First-principles data

Crystal  Symmetry  Case  Theory  Remark  ²⁹Si Fermi contact term [MHz]  Axial spin-dipolar term b of the ²⁹Si A-tensor (A∥ = a_iso + 2b) [MHz]
diamond cubic Si  Fd-3m  Ga on Si's site next to interstitial Fe, charge +1, spin 2, about Cs symmetry, nucleus: Si with 3 Si at 2.35 to 2.37 Å, 1 Ga at 2.44 Å and 1 Fe at 2.81 Å, 2.81 Å from the atom with the most spin  DD-PBE0 on HSE06 geometries  the isotropic part lacks core polarization  -9.07  -0.90